Simulation summary

r2SCAN molecular dynamics predicts that the recoil ejection of H2O from the surface of bare α-quartz SiO2(0001) surface, its dangling bonds closed by Si–O–Si bridges, with HF added (7.0 per nm²) (0 K, 1.44 nm² cell, one trajectory, 0.8502 eV kick of H2O as one unit along the outward surface normal, not covalently bound, O 0.60 Å beneath the topmost atom) (remark: may be off, as the trajectory didn't conserve energy well) has a peak restoring force F_max on H2O of 0.39 eV/Å, an outward normal displacement Δz of H2O at the force maximum of 0.84 Å, an outgoing polar angle θ_out of H2O at the point of escape of 15 deg, an in-plane translational energy of H2O on leaving the surface of 0.02 eV, a rotation-vibration kinetic energy of the H2O fragment as it breaks free of the surface of 0.01 eV and a total kinetic energy of the slab atoms at the moment the H2O comes clear of 0.02 eV.